Simulation summary

| Compound | Symmetry | System | Method | Result |
|---|---|---|---|---|
| FeRhO3 | R-3 | - | r²SCAN+U | largest atomic moment 3.88 μB; magnetisation 0.00 T; lead of parallel spins over the best other order -23 meV per magnetic atom |
| orthorhombic Pt$_{2}$K | #51 | wavelength: 633, thickness: 10 | DFT (PBEsol) | least plasma energy over polarisations 0.30 eV; ratio of the second-greatest to the greatest of the three principal plasma energies 0.98; reflectance at 633 nm 61 %; plasmonic quality −ε1/ε2 at 633 nm 1.47; lightness L* 81; redness a* 0.00 |
| rhombohedral ZnLi$_{2}$H | #166 | - | DFT (r2SCAN) | volume 11.3 Å³ per atom |
| tetragonal Al$_{2}$Pd$_{5}$La | #139 | - | DFT (r2SCAN) | volume 16.5 Å³ per atom |
| Ag3ICl4 | C2/m | - | r²SCAN+D4 | net moment 0.00 μB per atom |
| orthorhombic WNbCsO$_{6}$ | #19 | - | DFT (r2SCAN) | density 5.93 g/cm³; energy above competing phases -32 meV/atom; cohesive energy 6.22 eV/atom |
| Ge2Se3 | Cmc21 | - | DFT (r2SCAN) | electronic permittivity 7.86 |
| tetragonal Hg$_{2}$SiSe$_{4}$ | #82 | - | r²SCAN+rVV10 | volume 25.8 Å³ per atom |